Cs2KHS2O8 (space group C2/m) by DFT-HSE06 (remark: doubtful) -> hole effective mass (harmonic mean over directions) 7.829 m_e